Calculated properties

DFT-r2SCAN run on threefold-coordinated Si atom with one dangling bond and three Si neighbours, near the interface between SiO₂ and Si(001), 0.7 Å into the Si from interface 2, total charge 0, reaction: Si-F + H2O → Si-OH + HF (remark: one path at one site in one model; not checked against measurements) finished: energy of the initial state relative to the neutral passivated site alone and H2O in the gas = -0.24 eV, energy of the transition state relative to the neutral passivated site alone and H2O in the gas = 0.90 eV, energy of the final state relative to the neutral passivated site alone and H2O in the gas = 0.02 eV